Calculated properties

Calculations on In2O3 (Ia-3) doped with selenium to 9.5×10²⁰ cm⁻³ (3.12% of the indium sites) (periodic array of neutral dopants, site beside 6 O, at the undoped r2SCAN lattice, second-lowest competing form, moved to the site beside 6 O, site symmetry -3) with r²SCAN (remark: not checked against measurements) yield an energy relative to the lowest-energy form with site symmetry 1 of 0.33 eV, a mean bond distance between the selenium atom and its first neighbours of 2.080 angstrom and a Se offset from the regular lattice position of 0.00 angstrom.